{"formula": "Cu2CdSnTe4", "sg": "I-42m", "case": "-1.2% biaxial strain in the (001) plane", "xc": "GGA-PBEsol", "lattice parameter a [angstrom]": 6.116, "length of lattice vector c [angstrom]": 12.43, "ρ_calc [g/cm³]": 6.203, "mean NN distance [angstrom]": 2.606, "shortest Cd nearest-neighbour distance [angstrom]": 2.795, "d_max from Cd to its first coordination shell [angstrom]": 2.795, "measured": "unstrained Cu2CdSnTe4 (tetragonal, I-42m): a = 6.196 Å, density 6.1318 g/cm³ (calculated from lattice parameters, X-ray diffraction)"}